Simulation summary

| Crystal | System | Theory | Remark | Net Ir growth per cycle (100 °C) [atoms/nm²] |
|---|---|---|---|---|
| thermally activated ALD of Ir on the (111) face of iridium by dosing Ir(EtCp)(1,3-cyclohexadiene), then O3 and finally H2 in each cycle | doses: 10 Pa for 2 s then 100 Pa for 10 s then 100 Pa for 10 s, with 5 s purges, chd: 1,3-cyclohexadiene | a mean-field microkinetic model on optB88-vdW//rev-vdW-DF2 (worse than guessing on published processes) | this model missed its lab check; the model has no sink for the precursor's carbon, so any that stays limits growth; no growth of Ir, with solid C favoured; that may be false, as this functional puts deposition too far uphill; not yet steady | 0.00 |